Computed values

Cd0.114Mg0.886Se [F-43m], random alloy | HSE | computed bandgap 3.3 eV